First-principles data

When Al2Si2S5O (Cm) is calculated with HSE06, the nearest-neighbor distance averaged over O atoms is 1.680 Å and the nearest-neighbor distance averaged over S atoms is 2.150 Å.

We ran r2SCAN on Sn3SiSe5O3 (C2) and found that its nearest-neighbor distance averaged over O atoms is 1.861 Å and its nearest-neighbor distance averaged over Se atoms is 2.446 Å.

When AgZnPS2O2 (C2) is calculated with PBEsol, the nearest-neighbor distance averaged over O atoms is 1.548 Å and the nearest-neighbor distance averaged over S atoms is 2.057 Å.